First-principles data

1. CsZnSb [P63/mmc]: PBEsol bulk modulus B_0 27 GPa
2. BiCdSr2Sb [Cmc2_1, #36]: PBEsol bulk modulus B_0 32 GPa